DFT results

Compound & Space group & System & Theory & Remark & Result & measured \\
\hline
caesium iodide (CsI) & Fm$\bar{3}$m & - & revPBE & - & electron band mass 0.36 m_0 & CsI (CsCl type, Pm-3m): electron mass = 0.96 m_e (polaron mass) \\
lithium bismuthate (LiBiO$_{3}$) & R$\bar{3}$c & - & SevenNet-l3i5 (machine-learned potential) & - & bulk modulus B$_{0}$ 96 GPa & - \\
PtPd2NiSi4 & Pm & - & MACE-MPA-0 (machine-learned potential) & - & bulk modulus B$_{0}$ 155 GPa & - \\
Mo$_{2}$S$_{3}$Se & P3m1 & +3% equibiaxial strain in (0001), other strain components zero & GFN1-xTB (tight binding) & doubtful: it relaxed to a cell whose proportions differ from the given one's by over 8% & hole conductivity effective mass (directional harmonic mean) 1.278 m_0; E$_{strained}$ − E$_{unstrained}$ 17.85 meV per atom; ⟨σ$_{∥}$⟩ (tension positive) 4.888 GPa & - \\